Hf5Te4 (I4/m), +3% shear strain between [001] and [100] by LDA (VWN) -> DOS within ~0.2 eV of EF 0.561 states/eV per atom
tetragonal In-Mn-Rh compound InMn2Rh3 (P4/mmm, #123) by BLYP -> DOS within ~0.2 eV of EF 0.629 states/eV per atom, spin polarisation of the electronic states near the Fermi level 70.99 %, largest local magnetic moment (spin contribution) 3.411 μ_B
Cu2ZnVS4 (I-42m), on the lattice of Cu2ZnSnS4 by GGA-PBEsol (remark: doubtful: it relaxed to a cell whose proportions differ from the given one's by over 8%) -> DOS within ~0.2 eV of EF 0.370 states/eV per atom, spin polarisation of the electronic states near the Fermi level 99.94 %, largest local magnetic moment (spin contribution) 0.994 μ_B
ScPd6Sb (P4/mmm) by r2SCAN meta-GGA -> DOS within ~0.2 eV of EF 0.333 states/eV per atom
monoclinic ordered In0.5Ga0.5Bi (C2/m, #12), ε_biax = +2.4% in the (001) plane by DFT-LDA -> DOS within ~0.2 eV of EF 0.431 states/eV per atom
tetragonal lanthanum iridium nickel phosphide (La2Ir3NiP4) (P-4m2, #115), [110], [001] shear strain component = +2.4% by r2SCAN meta-GGA (remark: doubtful: the cells may differ in a second way, such as a distortion that only some of them made, so their differences needn't come from the stated change) -> DOS within ~0.2 eV of EF 0.537 states/eV per atom, strain energy 2.291 meV atom⁻¹, τ_shear 2.061 GPa
hexagonal iridium antimonide (IrSb) (P6_3mc, #186) by r2SCAN meta-GGA -> DOS within ~0.2 eV of EF 0.436 states/eV per atom, average vF 7.505 10⁵ m/s, total-energy difference E − E_P63/mmc 429.2 meV atom⁻¹
tetragonal CeRuSbO (P4/nmm, #129), fixed CeRuAsO cell by r²SCAN+SOC -> DOS within ~0.2 eV of EF 0.781 states/eV per atom, largest local magnetic moment (spin contribution) 0.590 μ_B, maximum magnitude of the site-projected orbital moment 0.264 μ_B
Ti3Pd2PtGe2Si (Amm2) by rSCAN -> DOS within ~0.2 eV of EF 0.490 states/eV per atom
orthorhombic carbon ditelluride (Cmce, #64), at 0.5 gigapascals by DFT-LDA -> DOS within ~0.2 eV of EF 0.143 states/eV per atom, GH 8.28 GPa, VRH Young's modulus 19.87 GPa, Poisson's ratio (Voigt–Reuss–Hill average) 0.200
tetragonal strontium nickel platinum silicide (Sr2NiPt3Si4) (P-4m2, #115) by GGA-PBEsol -> DOS within ~0.2 eV of EF 0.481 states/eV per atom, GH 43.70 GPa, VRH Young's modulus 117.4 GPa, elastic stiffness c11 187.2 GPa, elastic stiffness c12 75.62 GPa, elastic stiffness c13 104.6 GPa
MnB4 (Immm), +1.2% biaxial strain in the (100) plane by v2-sregTM -> DOS within ~0.2 eV of EF 0.119 states/eV per atom, spin polarisation of the electronic states near the Fermi level -18.04 %, largest local magnetic moment (spin contribution) 0.620 μ_B
NbVRu4Zn2 (P4/mmm) by GGA-PBEsol -> DOS within ~0.2 eV of EF 0.635 states/eV per atom
tetragonal Mo-Ru-Ni compound MoRu2Ni (P4/mmm, #123), [100] axis strained uniaxially by +1.6% by HSE12 -> DOS within ~0.2 eV of EF 0.329 states/eV per atom, average vF 8.211 10⁵ m/s
monoclinic zirconium platinum silicide (Zr3Pt2Si4) (C2/m, #12), +1.5% biaxial strain parallel to (010), zero out-of-plane strain by GGA-PBEsol -> DOS within ~0.2 eV of EF 0.303 states/eV per atom, strain energy 8.476 meV atom⁻¹, mean in-plane stress σ∥ (positive = tensile) 5.297 GPa
tetragonal rubidium scandium bismuth telluride (Rb2Sc2Bi2Te) (I4/mmm, #139), fixed Rb2Sc2Bi2Se cell by HSE06 hybrid DFT -> DOS within ~0.2 eV of EF 0.108 states/eV per atom
hexagonal ordered Mg0.875Zn0.125 (P-6m2, #187), [1-100] axis strained uniaxially by -0.5% by HSE12s (remark: doubtful) -> DOS within ~0.2 eV of EF 0.317 states/eV per atom
tetragonal rubidium manganese sulfide (RbMnS2) (I-4m2, #119), fixed RbMnSe2 cell by GGA-PBEsol -> DOS within ~0.2 eV of EF 0.516 states/eV per atom, average vF 2.822 10⁵ m/s, spin polarisation of the electronic states near the Fermi level 99.80 %, largest local magnetic moment (spin contribution) 3.602 μ_B, magnetocrystalline anisotropy per atom (positive favours an easy axis over an easy plane) 0.062 meV atom⁻¹, E_MCA/V (easy axis positive) 0.368 MJ/m³
monoclinic sodium sulfide (NaS8) (Cm, #8), at 1.5 gigapascals by r2SCAN meta-GGA -> DOS within ~0.2 eV of EF 0.232 states/eV per atom
cubic Mn-Co-Pb compound MnCo2Pb (Fm-3m, #225) by r²SCAN+SOC -> DOS within ~0.2 eV of EF 0.661 states/eV per atom, largest local magnetic moment (spin contribution) 3.598 μ_B, maximum magnitude of the site-projected orbital moment 0.041 μ_B
hafnium lead carbide MAX phase by GGA-PBEsol -> DOS within ~0.2 eV of EF 0.387 states/eV per atom
tetragonal sodium aluminum silicide (NaAlSi) (P4/nmm, #129) by DFT-LDA -> DOS within ~0.2 eV of EF 0.145 states/eV per atom
cubic Pt-Cu compound Pt7Cu (Fm-3m, #225) by rMS-RPBEl -> DOS within ~0.2 eV of EF 1.174 states/eV per atom
hexagonal lanthanum copper germanide (LaCuGe) (P6_3/mmc, #194), fixed YbCuGe cell by r2SCAN meta-GGA -> DOS within ~0.2 eV of EF 0.209 states/eV per atom